{"formula": "InGaZnO4 in a low-density amorphous state at 5.53 g/cm³", "case": "O atom (bonded to 2 In and 2 Ga; 3.76 Å from the defect) at an O vacancy (charge +2; the missing O was bonded to 2 In, 1 Ga and 1 Zn; nearest metals Zn at 2.2 Å, In at 2.5 Å, In at 2.6 Å, Ga at 3.0 Å and Ga at 3.3 Å)", "xc": "r2SCAN", "remark": "such values missed their lab check; a learned potential made the glass; includes a lasting rearrangement of the glass", "¹⁷O quadrupole coupling C_Q (eQV_zz/h) [MHz]": -2.53, "asymmetry parameter of the nuclear quadrupole interaction": 0.67}